Computed values

According to r²SCAN+rVV10, a neutral N atom on Si's site in H/Si(001)-(2×1) surface subjected to −3.0% in-plane biaxial strain (2.22 nm² cell) (remark: this method missed its lab check; includes a rearrangement of the surface; the dopant has lost some of that site's bonds) has an E(layer 2) − E(layer 9), negative if favorable of -0.68 eV.